r2SCAN+rVV10 predicts that hexagonal magnesium(10-10) deposited on orthorhombic YGe3(001) has a work of separation of 1.51 J/m^2, a shortest distance across the interface of 2.57 Å and a junction contact potential of -0.386 eV.
vdW-DF-cx predicts that MgNb2N2 (R-3m) (without spin polarization) has a cell volume per atom of 12.2 Å3/atom.